Computed values

1. ReGa2Ge (P21/c), no spin: PBE computed Eg^dir 0.31 eV
2. calcium metatantalate (P3̄1m, no. 162): HSE06 computed Eg^dir 5.87 eV
3. CdFeF₆ (P1̄, no. 2): r2SCAN+U computed Eg^dir 0.55 eV
4. KSnP (R3m): HSE06 computed Eg^dir 1.56 eV
5. LaBiAl₂O₆ (Pmc2₁, no. 26): HSE06 computed Eg^dir 4.98 eV
6. tungsten(III) fluoride (C2/m, no. 12): r2SCAN+U+rVV10 computed Eg^dir 3.95 eV
7. Cs₂AgBr₄ (P4/mmm, no. 123): r2SCAN+rVV10 computed Eg^dir 0.55 eV
8. Pb(OH)₄ (I4₁, no. 80): r2SCAN+rVV10 computed Eg^dir 1.33 eV
9. LaH2S2I (P21/m): HSE06 computed Eg^dir 3.40 eV
10. mercury monoxide (P4₂/ncm, no. 138): HSE06 computed Eg^dir 2.55 eV
11. K2NiPt2S4 (Fmmm): HSE06 computed Eg^dir 1.96 eV
12. K₂YScSe₄ (R3̄m, no. 166): HSE06 computed Eg^dir 3.15 eV